a single Fe adatom on Ta(100) | r2SCAN+rVV10 (remark: functionals disagree on its spin) | distance to the nearest Ta atom (at the easiest hop's saddle) 2.25 Å | height above the clean surface's outermost atom (at the easiest hop's saddle) 0.92 Å | Bader charge (at the easiest hop's saddle) -0.66 e | magnitude of its Hirshfeld spin moment (at the easiest hop's saddle) 2.04 μB